pristine TiN(100), ordered monolayer of the alcohol C4H10O (R-OH → RO* + ½ H2, R = butyl), packing density 4.48 molecules/nm², 2 per supercell
functional: BEEF-vdW on rev-vdW-DF2 geometries
remark: this kind of calculation missed its lab check; such changes were mostly too negative
work function shift ΔΦ on coating: 0.41 eV

unsupported 6-cation-layer HfO₂ (100) slab cleaved from the antipolar Pbca phase, Miller indices based on a 10.0 × 5.2 × 5.0 Å unit cell, each surface carrying 1 extra O in peroxide form per 26 Å² cell
functional: PBEsol on r²SCAN+rVV10 geometries
remark: not checked against measurements; the bare film is only metastable
energy change on O₂ uptake by the bare film to form peroxide, per oxygen atom added (negative if favored): 0.088 eV

amorphous oxide with a metal composition of In:Ga:Zn = 5:1:6, O atom (bonded to 3 In and 1 Zn at 1.96 to 2.25 Å), defect-free quenched configuration #6
functional: r²SCAN
remark: such values missed their lab check; a learned potential made the glass
¹⁷O quadrupolar coupling constant C_Q: -1.98 MHz
quadrupolar asymmetry parameter ηQ: 0.88

Mg3CdTe4 (space group P-43m), N on Te's site, an ordered alloy
functional: r²SCAN+rVV10
number of unpaired electrons in the 0 charge state: 1
number of unpaired electrons in the -1 charge state: 0.0

HfZrO₄ (space group Pc), defect pair of a hydrogen interstitial defect and an oxygen vacancy, 2Hf+1Zr-coordinated O site (mean 2.11 Å), net spin polarization 1 μB in the +2 charge state and 0 μB in the +1 charge state, +1 state taken in its metastable configuration
functional: HSE06
remark: one charge is never the lowest (negative U); the pair isn't bound at some charges; the host also self-traps holes; such energies were too low in their lab check
vertical transition energy for radiative hole capture, initial charge state +1: 3.13 eV
vertical absorption energy for exciting a valence band electron to the defect at charge +2: 4.96 eV

an As vacancy near the interface of Al2O3 on As-terminated In0.5Ga0.5As(001), 3.8 Å into the In0.5Ga0.5As from interface 1, the upper As-terminated (001) face of In0.5Ga0.5As against Al2O3, at a site bonded to 2 Ga + 2 In
functional: HSE06
remark: one site in one model; includes a wider rearrangement of the stack; not converged with the cell's size; this method missed its lab check
defect effective U parameter centered on charge state 0: -0.22 eV
defect effective U parameter centered on charge state -1: 0.41 eV

a-InZnO (In:Zn = 2:1), In atom (bonded to 6 O at 2.07 to 2.30 Å), defect-free quenched configuration #6
functional: HSE06 on r²SCAN geometries
remark: such values missed their lab check, which had only other elements; a learned potential made the glass; the sign means little, as η is near 1
¹¹⁵In C_Q: 151 MHz

F-terminated Si(100)-(2×1) (one F per dimer atom), Hf atom (bonded to 3 N and 5 C, and to F of the surface) of intact adsorbed HfCp(NMe2)3, surface coverage 0.85 nm⁻²
functional: r²SCAN+rVV10
remark: partly dissociated, with a bond stretched by over 18%; at best metastable, as a reacted form is lower
Hf-N bond length (min): 2.00 angstrom
d_max(Hf–N): 2.44 angstrom
Hf-C bond length (min): 2.48 angstrom
d_max(Hf–C): 2.55 angstrom
bond length between adsorbate Hf and surface F: 2.28 angstrom
height z (z = 0 at the top heavy atom of the adsorbate-free surface): 2.2 angstrom